DFT results

Crystal, Method, Remark, Standard deviation over sites of the filled Kohn-Sham level of H (charge -1) [eV]
H at an interstitial site in amorphous In-Sn oxide (In:Sn = 1:1 at. ratio), HISS, a learned potential made the glass; leaves out levels buried in the valence band, 0.30